DFT results

r2SCAN+rVV10 gives Si(nPr)Cl3 adsorbed on amorphous Si3N4 with 4.3 NH2 and 4.3 NH per nm² (non-dissociative adsorption, θ = 0.86 nm⁻²) (remark: one small patch, and a learned potential made the glass; the surface is metastable, as it has a lower form) a min. nonbonded d(Cl···H), Cl in adsorbate, H in surface of 2.66 Å and a largest Δr(Si–Cl) upon adsorption of 0.013 Å.
LAK on r2SCAN geometries predicts that an H atom (of a hydroxyl; nearest O at 0.989 and 1.73 Å; its O has Ga at 1.92 Å (which has 4 O), Zn at 2.17 Å (4 O), In at 2.19 Å (6 O)) at interstitial H (charge +1; as a hydroxyl; nearest metals Ga at 2.4 Å, Zn at 2.6 Å, Ga at 2.6 Å, In at 2.7 Å and In at 2.7 Å) in melt-quenched amorphous InGaZnO4 (quench rate 270 K/ps) (remark: such values missed their lab check, which had only other elements; a learned potential made the glass) has a ²H C_Q of 0.217 MHz and a quadrupolar asymmetry of 0.01.